TASK run on interstitial-type H defect near the boundary of non-crystalline HfO2 on non-crystalline InGaZn4O7, on the a-HfO2 side, 1.8 Å from interface 1, bonds: 1 O at charge +1, 1 Ga and 1 Zn at charge -1 (remark: one site in one model; shallow levels aren't counted) finished: stable charge across the gap of amorphous InGaZn4O7 = 1 e
r2SCAN run on O vacancy near the amorphous Al2O3/amorphous InGaZn4O7 interface, within non-crystalline Al2O3, 0.2 Å from interface no. 1 (remark: one site in one model; shallow levels aren't counted; a nearby site is lower; a lower state of another sort isn't counted; a lower structure may be missing) finished: stable charge across the gap of amorphous InGaZn4O7 = 2 e